Formula, Space group, System, Theory, Remark, Result
Ti2Fe, I4/mmm, -, MACE-MPA-0 (machine-learned potential), -, lowest q = 0 optical phonon frequency ν_opt (minus sign if imaginary) 200.7 cm-1
InIrO4, P21/c, -, TASK, -, DOS within ~0.4 eV of E_F 0.490 states/eV per atom
Ga3Au4MgCa2, P-4m2, "neutral Au-on-Ga antisite (Au(Ga)) (4-fold site), 30-atom simulation cell", r2SCAN+SOC, -, DOS within ~0.4 eV of E_F 0.410 states/eV per atom
BiLuO2, R-3m, -, MACE-MPA-0 (machine-learned potential), -, elastic stiffness constant C44 19.76 GPa; Poisson's ratio (Voigt–Reuss–Hill average) 0.345; aggregate compressional wave velocity V_P 4.307 km s⁻¹; isotropic aggregate V_S 2.097 km s⁻¹; elastic Debye temperature θ_D 269.8 K
Hf2MoN3, P-6m2, "neutral Hf-on-Mo antisite, 48-atom cell", r²SCAN, -, DOS within ~0.4 eV of E_F 0.471 states/eV per atom
LaPSe, Pnma, -, PET-OMAD-S+D3(BJ) (machine-learned potential), -, enthalpy of formation -1.45 eV/atom
GaIr3Hf3Ge2, P-62m, -, PET-OMAD-S (machine-learned potential), -, lowest q = 0 optical phonon frequency ν_opt (minus sign if imaginary) 17.30 cm-1
In5Ag, -, "slab model of the (010) surface, with a thickness of about 13 Å", LDA, doubtful, DOS within ~0.2 eV of E_F 0.390 states/eV per atom
Mg3Sr4, -, "slab model of the (110) surface, thickness of about 9 Å, with substitution of the outermost Mg by Ca", r²SCAN, -, DOS within ~0.2 eV of E_F 1.157 states/eV per atom
InYNa2I6, R3, "neutral Na vacancy (V(Na)) (site 1 of 2), 30-atom simulation cell", r²SCAN, -, net spin magnetisation per cell 1 μB; maximum site-projected spin moment 0.316 μB
In3AsSb2, P1, -, HSE06, -, DOS within ~0.4 eV of E_F 0.359 states/eV per atom
ilmenite-type ZnGeO3, -, "Cu on the Zn site (Cu(Zn)), 1 out of 8", GGA-PBEsol, -, substitution energy 2.52 eV